DFT results

Within r²SCAN, Ti₄C₂O (space group C2/m) is found to have a plasma frequency of 3.03 eV, a square root of the mean-square Fermi velocity of 3.03 ×10⁵ m/s, an electrical resistivity times electron MFP of 18.1 ×10⁻¹⁶ Ω m², a minimum plasma frequency of 2.35 eV, a max. plasma freq. of 3.46 eV and a resistivity × MFP along the best axis of 13.5 ×10⁻¹⁶ Ω m².

Within r²SCAN, Ba₂Au₃Sn₅ (space group C2/c) is found to have a plasma frequency of 3.17 eV, a square root of the mean-square Fermi velocity of 6.10 ×10⁵ m/s, an electrical resistivity times electron MFP of 32.9 ×10⁻¹⁶ Ω m², a minimum plasma frequency of 2.81 eV, a max. plasma freq. of 3.38 eV and a resistivity × MFP along the best axis of 28.2 ×10⁻¹⁶ Ω m².

TiMnRhIr (space group F4̄3m) was studied in r²SCAN, where its plasma frequency equals 2.79 eV, its square root of the mean-square Fermi velocity equals 4.57 ×10⁵ m/s, its electrical resistivity times electron MFP equals 31.9 ×10⁻¹⁶ Ω m² and its transport spin polarisation equals 34 %.

Within r²SCAN, TaMoAu (space group P21/m) is found to have a plasma frequency of 3.03 eV, a square root of the mean-square Fermi velocity of 3.01 ×10⁵ m/s, an electrical resistivity times electron MFP of 17.6 ×10⁻¹⁶ Ω m², a minimum plasma frequency of 2.57 eV, a max. plasma freq. of 3.32 eV and a resistivity × MFP along the best axis of 15.0 ×10⁻¹⁶ Ω m².

Within r²SCAN, La₃Rh₂Ag₂Ge₄ (space group Immm) is found to have a plasma frequency of 3.06 eV, a square root of the mean-square Fermi velocity of 3.63 ×10⁵ m/s, an electrical resistivity times electron MFP of 20.3 ×10⁻¹⁶ Ω m², a minimum plasma frequency of 2.87 eV, a max. plasma freq. of 3.26 eV and a resistivity × MFP along the best axis of 17.5 ×10⁻¹⁶ Ω m².

V-phase Ti₄Ni₄Si₇ was studied in r²SCAN, where its plasma frequency equals 2.18 eV, its square root of the mean-square Fermi velocity equals 2.13 ×10⁵ m/s, its electrical resistivity times electron MFP equals 24.7 ×10⁻¹⁶ Ω m², its minimum plasma frequency equals 1.92 eV, its max. plasma freq. equals 2.62 eV and its resistivity × MFP along the best axis equals 19.3 ×10⁻¹⁶ Ω m².

Within r²SCAN, Sc₂Pt₂Zn₃ (space group C2/m) is found to have a plasma frequency of 4.31 eV, a square root of the mean-square Fermi velocity of 4.98 ×10⁵ m/s, an electrical resistivity times electron MFP of 14.2 ×10⁻¹⁶ Ω m², a minimum plasma frequency of 3.40 eV, a max. plasma freq. of 5.11 eV and a resistivity × MFP along the best axis of 10.8 ×10⁻¹⁶ Ω m².

Within r²SCAN, ZrInAl₂ (space group P4/mmm) is found to have a plasma frequency of 6.41 eV, a square root of the mean-square Fermi velocity of 8.01 ×10⁵ m/s, an electrical resistivity times electron MFP of 10.3 ×10⁻¹⁶ Ω m², a minimum plasma frequency of 6.33 eV, a max. plasma freq. of 6.58 eV and a resistivity × MFP along the best axis of 10.2 ×10⁻¹⁶ Ω m².

LiLaMg11 (space group C2/m) was studied in r²SCAN, where its plasma frequency equals 3.72 eV, its square root of the mean-square Fermi velocity equals 5.64 ×10⁵ m/s, its electrical resistivity times electron MFP equals 21.9 ×10⁻¹⁶ Ω m², its minimum plasma frequency equals 2.98 eV, its max. plasma freq. equals 4.68 eV and its resistivity × MFP along the best axis equals 14.6 ×10⁻¹⁶ Ω m².

Mg₇Ag₃ (space group C2/m) was studied in r²SCAN, where its plasma frequency equals 6.32 eV, its square root of the mean-square Fermi velocity equals 10.7 ×10⁵ m/s, its electrical resistivity times electron MFP equals 14.0 ×10⁻¹⁶ Ω m², its minimum plasma frequency equals 6.04 eV, its max. plasma freq. equals 6.79 eV and its resistivity × MFP along the best axis equals 12.3 ×10⁻¹⁶ Ω m².

K₂MgU₂Se₆ (space group C2/m) was studied in r2SCAN+rVV10, where its plasma frequency equals 0.49 eV, its square root of the mean-square Fermi velocity equals 1.13 ×10⁵ m/s, its electrical resistivity times electron MFP equals 256 ×10⁻¹⁶ Ω m², its minimum plasma frequency equals 0.03 eV, its max. plasma freq. equals 0.81 eV and its resistivity × MFP along the best axis equals 94.3 ×10⁻¹⁶ Ω m².

Sc₂Hf₃TiN₆ (space group C2/m) was studied in r²SCAN, where its plasma frequency equals 5.26 eV, its square root of the mean-square Fermi velocity equals 6.67 ×10⁵ m/s, its electrical resistivity times electron MFP equals 12.5 ×10⁻¹⁶ Ω m², its minimum plasma frequency equals 4.46 eV, its max. plasma freq. equals 6.02 eV and its resistivity × MFP along the best axis equals 10.0 ×10⁻¹⁶ Ω m².

NaPu₂F₈ (space group P1̄) was studied in r2SCAN+U, where its plasma frequency equals 0.23 eV, its square root of the mean-square Fermi velocity equals 0.22 ×10⁵ m/s, its electrical resistivity times electron MFP equals 217 ×10⁻¹⁶ Ω m², its minimum plasma frequency equals 0.14 eV, its max. plasma freq. equals 0.27 eV and its resistivity × MFP along the best axis equals 163 ×10⁻¹⁶ Ω m².

Fe₂ZrGe (space group Fm3̄m) was studied in r²SCAN, where its plasma frequency equals 2.58 eV, its square root of the mean-square Fermi velocity equals 2.36 ×10⁵ m/s and its electrical resistivity times electron MFP equals 19.2 ×10⁻¹⁶ Ω m².

Mg₂Cu₃Ge (space group P6₃/mmc) was studied in r²SCAN, where its plasma frequency equals 5.22 eV, its square root of the mean-square Fermi velocity equals 8.53 ×10⁵ m/s, its electrical resistivity times electron MFP equals 15.7 ×10⁻¹⁶ Ω m², its minimum plasma frequency equals 4.45 eV, its max. plasma freq. equals 6.50 eV and its resistivity × MFP along the best axis equals 10.1 ×10⁻¹⁶ Ω m².

Within r²SCAN, MnRhCu₂ (space group P4/mmm) is found to have a plasma frequency of 4.67 eV, a square root of the mean-square Fermi velocity of 5.22 ×10⁵ m/s, an electrical resistivity times electron MFP of 12.5 ×10⁻¹⁶ Ω m², a minimum plasma frequency of 3.86 eV, a max. plasma freq. of 5.03 eV and a resistivity × MFP along the best axis of 10.8 ×10⁻¹⁶ Ω m².

LaNi₄P₁₂ (space group Im3̄) was studied in r²SCAN, where its plasma frequency equals 3.30 eV, its square root of the mean-square Fermi velocity equals 3.26 ×10⁵ m/s and its electrical resistivity times electron MFP equals 15.9 ×10⁻¹⁶ Ω m².

La₃Al₄Sn₂ (space group P6̄2m) was studied in r²SCAN, where its plasma frequency equals 1.88 eV, its square root of the mean-square Fermi velocity equals 3.75 ×10⁵ m/s, its electrical resistivity times electron MFP equals 57.4 ×10⁻¹⁶ Ω m², its minimum plasma frequency equals 1.15 eV, its max. plasma freq. equals 2.81 eV and its resistivity × MFP along the best axis equals 28.0 ×10⁻¹⁶ Ω m².

Within r²SCAN, Ta3Nb4 (space group I4/mmm) is found to have a plasma frequency of 8.25 eV, a square root of the mean-square Fermi velocity of 5.96 ×10⁵ m/s, an electrical resistivity times electron MFP of 4.55 ×10⁻¹⁶ Ω m², a minimum plasma frequency of 7.84 eV, a max. plasma freq. of 8.45 eV and a resistivity × MFP along the best axis of 4.28 ×10⁻¹⁶ Ω m².

Mg₂Ir₅AlP₂ (space group P4/mbm) was studied in r²SCAN, where its plasma frequency equals 5.04 eV, its square root of the mean-square Fermi velocity equals 7.70 ×10⁵ m/s, its electrical resistivity times electron MFP equals 15.6 ×10⁻¹⁶ Ω m², its minimum plasma frequency equals 2.90 eV, its max. plasma freq. equals 7.72 eV and its resistivity × MFP along the best axis equals 6.97 ×10⁻¹⁶ Ω m².

Within r²SCAN, YZn₈ (space group I4/mmm) is found to have a plasma frequency of 5.52 eV, a square root of the mean-square Fermi velocity of 8.45 ×10⁵ m/s, an electrical resistivity times electron MFP of 15.4 ×10⁻¹⁶ Ω m², a minimum plasma frequency of 4.78 eV, a max. plasma freq. of 6.76 eV and a resistivity × MFP along the best axis of 11.1 ×10⁻¹⁶ Ω m².

La₆Zn₅Sn (space group Cmmm) was studied in r²SCAN, where its plasma frequency equals 2.54 eV, its square root of the mean-square Fermi velocity equals 2.46 ×10⁵ m/s, its electrical resistivity times electron MFP equals 22.5 ×10⁻¹⁶ Ω m², its minimum plasma frequency equals 2.43 eV, its max. plasma freq. equals 2.60 eV and its resistivity × MFP along the best axis equals 20.2 ×10⁻¹⁶ Ω m².

Y3Ni3Si (space group C2/m) was studied in r²SCAN, where its plasma frequency equals 2.91 eV, its square root of the mean-square Fermi velocity equals 2.87 ×10⁵ m/s, its electrical resistivity times electron MFP equals 17.9 ×10⁻¹⁶ Ω m², its minimum plasma frequency equals 1.95 eV, its max. plasma freq. equals 3.66 eV and its resistivity × MFP along the best axis equals 10.9 ×10⁻¹⁶ Ω m².

TiNiPt₂ (space group I4/mmm) was studied in r²SCAN, where its plasma frequency equals 4.02 eV, its square root of the mean-square Fermi velocity equals 4.03 ×10⁵ m/s, its electrical resistivity times electron MFP equals 13.8 ×10⁻¹⁶ Ω m², its minimum plasma frequency equals 3.72 eV, its max. plasma freq. equals 4.56 eV and its resistivity × MFP along the best axis equals 10.9 ×10⁻¹⁶ Ω m².

LaYZnGa (space group F-43m) was studied in r²SCAN, where its plasma frequency equals 3.41 eV, its square root of the mean-square Fermi velocity equals 3.83 ×10⁵ m/s and its electrical resistivity times electron MFP equals 18.3 ×10⁻¹⁶ Ω m².

Mg₅Zn₂In (space group I4/mcm) was studied in r²SCAN, where its plasma frequency equals 5.65 eV, its square root of the mean-square Fermi velocity equals 8.17 ×10⁵ m/s, its electrical resistivity times electron MFP equals 13.5 ×10⁻¹⁶ Ω m², its minimum plasma frequency equals 5.53 eV, its max. plasma freq. equals 5.88 eV and its resistivity × MFP along the best axis equals 13.2 ×10⁻¹⁶ Ω m².

CaMg4Si2 (space group P42/mnm) was studied in r²SCAN, where its plasma frequency equals 3.00 eV, its square root of the mean-square Fermi velocity equals 4.71 ×10⁵ m/s, its electrical resistivity times electron MFP equals 27.9 ×10⁻¹⁶ Ω m², its minimum plasma frequency equals 2.67 eV, its max. plasma freq. equals 3.15 eV and its resistivity × MFP along the best axis equals 26.2 ×10⁻¹⁶ Ω m².

Within r²SCAN, PdPuOTe₂ (space group P4/nmm) is found to have a plasma frequency of 3.83 eV, a square root of the mean-square Fermi velocity of 3.45 ×10⁵ m/s, an electrical resistivity times electron MFP of 18.0 ×10⁻¹⁶ Ω m², a minimum plasma frequency of 1.02 eV, a max. plasma freq. of 4.64 eV and a resistivity × MFP along the best axis of 13.2 ×10⁻¹⁶ Ω m².

Within r²SCAN, Mg₃Zn₁₁ (space group Immm) is found to have a plasma frequency of 7.55 eV, a square root of the mean-square Fermi velocity of 11.5 ×10⁵ m/s, an electrical resistivity times electron MFP of 10.3 ×10⁻¹⁶ Ω m², a minimum plasma frequency of 7.31 eV, a max. plasma freq. of 7.83 eV and a resistivity × MFP along the best axis of 9.43 ×10⁻¹⁶ Ω m².

VFe₂Ru (space group F4̄3m) was studied in r²SCAN, where its plasma frequency equals 3.03 eV, its square root of the mean-square Fermi velocity equals 3.46 ×10⁵ m/s, its electrical resistivity times electron MFP equals 20.8 ×10⁻¹⁶ Ω m² and its transport spin polarisation equals -23 %.

TiVAl (space group C2/m) was studied in r²SCAN, where its plasma frequency equals 2.09 eV, its square root of the mean-square Fermi velocity equals 2.33 ×10⁵ m/s, its electrical resistivity times electron MFP equals 27.9 ×10⁻¹⁶ Ω m², its minimum plasma frequency equals 1.26 eV, its max. plasma freq. equals 2.43 eV and its resistivity × MFP along the best axis equals 20.6 ×10⁻¹⁶ Ω m².

CoNi₆Cu₂ (space group P6̄m2) was studied in r²SCAN, where its plasma frequency equals 6.37 eV, its square root of the mean-square Fermi velocity equals 4.33 ×10⁵ m/s, its electrical resistivity times electron MFP equals 6.76 ×10⁻¹⁶ Ω m², its minimum plasma frequency equals 5.05 eV, its max. plasma freq. equals 6.93 eV and its resistivity × MFP along the best axis equals 5.35 ×10⁻¹⁶ Ω m².